DFT results

NbO3Rb (R3m, #160), cell parameters taken from KNbO3 by WC => theoretical minimum direct band gap 3.253 eV
Al4GeS10Zr (Amm2, #38), ε_biax = +0.5% in the (100) plane by MN12-SX => theoretical minimum direct band gap 1.416 eV
C4H5N3O2 (P1, #1) by HSE06+D3 => theoretical minimum direct band gap 3.386 eV, mh* (harmonic average over directions) 1.698 m0
ZnSn2O3 (P4mm) by M06-SX => theoretical minimum direct band gap 2.419 eV